- freestanding (110)-oriented monoclinic ZrO2 (P21/c) thin film with a thickness of 8 cation layers, -3% equibiaxial strain, adsorbate-free: HSE06 on r²SCAN+rVV10 geometries (remark: not checked against measurements; the k-mesh can miss a band edge) average ionization potential of the two surfaces 6.59 eV, electron affinity χ (two-surface average) 1.48 eV, calculated band gap (counting any surface states) 5.1 eV
- amorphous InGaZnO4 of low density (5.24 g/cm³), O atom (bonded to 3 In and 1 Ga; 3.04 Å from the defect) (the lower in coupling of 2 such) at an O vacancy holding one H (charge +1; as H on metal; the missing O was bonded to 2 Ga and 1 Zn; nearest metals Ga at 1.8 Å, Ga at 2.1 Å, Zn at 2.7 Å, In at 3.6 Å and In at 3.9 Å): HSE06 on r²SCAN geometries (remark: such values missed their lab check; a learned potential made the glass) nuclear quadrupole coupling constant C_Q of ¹⁷O -2.28 MHz
- low-cristobalite SiO2(101) (single-silanol coverage: 4.9 nm⁻²), band of the antisymmetric C-H stretch of CH3 bonded to Si (4 modes per cell) at the reacting site after the step O-H* + SiMe2(NMe2)2 → O-SiMe2(NMe2)* + HNMe2, computational cell 1.6 nm² in area: DFT (PBEsol) (remark: such values missed their lab check in r2SCAN+rVV10; the product may have lower forms) mean harmonic wavenumber weighted by IR intensity 3039 cm⁻¹
- clean (110) surface of molybdenum, reaction Ru(tmm)(CO)3 → Ru(tmm)(CO)2* + CO* (Ru(tmm)(CO)3 = tricarbonyl(trimethylenemethane)ruthenium) at a full inhibitor layer of butanal (bound by butanal → C4H7O* + ½ H2; 5.9 per nm²), less one molecule per cell,, 1.54 nm² of surface per supercell: rev-vdW-DF2//r²SCAN+rVV10 (remark: not checked against measurements; a spectator ligand has slipped on or left its metal; the inhibitors move aside, over an unknown barrier) energy of the adsorbed products relative to the separated reactants 0.44 eV
- beta-silicon nitride, antimony-for-nitrogen substitution (Sb(N)), charge +1, spin 1/2, on the N site with 3 Si at a mean 1.74 Å, about Cs symmetry, nucleus: Si with 4 N at 1.72 to 1.74 Å, 4.17 Å from the atom with the most spin, mean of 2 alike: DD-PBE0 on HSE06 geometries (remark: this charge is never the stable one; the isotropic part lacks core polarization) isotropic hyperfine constant a(²⁹Si) -9.49 MHz, ²⁹Si anisotropic hyperfine parameter b (with A∥ = a + 2b) -0.99 MHz
- bare Rh(111), surface Rh atom (bonded to 9 Rh, and to C and Mo of the adsorbate; 0.2 Å above the adsorbate-free surface's top heavy atom; one of 4 alike) beside reacted Mo(CO)6 (split into C4MoO4 (on Rh) and 2 × CO (on Rh)), coverage 1.01 per nm²: r²SCAN on r²SCAN+rVV10 geometries (remark: other products may be lower) ground-state q_Bader(Rh) 0.02 e, Bader charge of Rh with the core hole (hole charge included) -0.09 e, range of initial-state Rh 3d5/2 core-level shifts among like atoms (max − min) 0.33 eV
- tetragonal GeSi3 (P-4m2, #115), silver-for-silicon substitution (Ag(Si)), ordered alloy, Wyckoff 2g, site coordination 2 Si + 2 Ge, d_avg = 2.38 Å: HSE06 hybrid DFT (remark: this method missed its lab check on levels) zero-phonon line for hole capture in charge state -1 0.57 eV, relaxation energy E_rel (hole capture, initial charge -1) 0.07 eV, peak photon energy emitted if hole capture by the -1 charge state is radiative 0.51 eV, free-to-bound emission linewidth at 300 K (hole capture in charge state -1) 0.14 eV
- the gas-phase protolysis Ga(CH3)3 + HCl → Ga(CH3)2Cl + CH4: PBE0-D3(BJ)//ωB97X-D3(BJ) ΔH of reaction at 298 K -152.4 kJ/mol
- Ti-doped tetragonal HfO2 (P42/nmc) with 3.12% of the cation sites substituted, fully relaxed, single Hf31TiO64 SQS: DFT (PBEsol) (remark: the same calculation in r2SCAN+rVV10 missed its lab check) total energy difference with respect to the polar Pca2_1 polymorph 67.8 meV per formula unit
- amorphous Al2O3 with 7.2 OH groups/nm², O atom (bonded to O and Al of the surface) of reacted atomic O (turned into HO2 (with OH from the slab, on Al)), 0.90 nm⁻² coverage: r²SCAN ΔSCF on r²SCAN+rVV10 geometries (remark: one small patch, and a learned potential made the glass; the surface is metastable, as it has a lower form; other products may be lower) O 1s initial-state shift vs. the substrate line 0.68 eV
- 5-layer stack of MoS2 in AbA CaC AbA BaB AcA stacking, sites labeled bottom to top, uppercase for anions and lowercase for cations: r²SCAN+rVV10 (remark: not checked against measurements) VBM at Γ relative to the vacuum level above -5.585 eV, share of the VBM partial charge density in layer 1 from the bottom 4 %, share of the VBM partial charge density in layer 2 from the bottom 18 %, share of the VBM partial charge density in layer 3 from the bottom 36 %, share of the VBM partial charge density in layer 4 from the bottom 32 %, share of the VBM partial charge density in layer 5 from the bottom 10 %
- La2TeI2 (R-3m), r2SCAN structure: r2SCAN meta-GGA (remark: without dispersion, so weakly bound layers or chains may lie too far apart) product of bulk resistivity and electron mean free path for current along a, with constant mean free path 24.2 ×10⁻¹⁶ Ω m², ρ₀λ product along c (constant mean free path approximation) 7830 ×10⁻¹⁶ Ω m², ρ·λ (constant-MFP model, with ρ taken as 3/Tr σ) 36.3 ×10⁻¹⁶ Ω m²
- otherwise clean Ge(111)-2×2 with adatoms, reaction Cl* + H* → HCl(g) (recombinative desorption) at an adatom and the nearest rest atom (Ge-Cl and Ge-H), 1.66 nm² cell: r²SCAN+rVV10 zero-point vibrational energy correction to the barrier height -0.11 eV, change in the reaction energy on including ZPE, with the products fully separated -0.06 eV
- the reaction SiH2F2* → SiHF2* + H* on Ru(0001): harmonic transition-state theory on rev-vdW-DF2 (remark: this method missed its lab check on barriers; it probably has a faster way to split; no saddle was found on the path; a reactant or product has no intact minimum) 300 °C reverse rate constant per site at unit coverages, log10(k/s⁻¹) -6.5
- SiBr2Cl2 adsorbed on Si-terminated hexagonal MoSi2(10-11): detailed balance with unit sticking on rev-vdW-DF2 (remark: this method missed its lab check on binding energies) common logarithm of the desorption rate coefficient k_des in s⁻¹ at 200 °C 12.3, common logarithm of the desorption rate coefficient k_des in s⁻¹ at 300 °C 13.0, common logarithm of the desorption rate coefficient k_des in s⁻¹ at 400 °C 13.5
- Mn at the Σ9 (221)[1-10] symmetric tilt grain boundary in fcc Ir, substituting for Ir, 4.51 solute atoms per nm²: r²SCAN + Landauer transport (remark: this method missed its lab check on pure metals' clean boundaries; what a magnetic solute adds depends strongly on the functional; may not be converged) RA_doped − RA_clean 0.227 fΩ m², Sharvin-corrected specific resistance 0.861 fΩ m², mean probability of electron backscattering at the interface 62.7 %, Landauer conductance per unit cross-sectional area 0.7286 ×10¹⁵ S/m²